* monoclinic ZrO2 (space group P21/c), C on O's site next to Si on Zr's site, charge +3, spin 1/2, on the O site with 3 Zr at a mean 2.09 Å, about C1 symmetry, nucleus: O with 1 Si at 1.74 Å and 3 Zr at 2.21 to 2.46 Å, 2.63 Å from the atom with the most spin: HSE06 hybrid DFT net p spin on the atom (in its PAW sphere) 0.012 electrons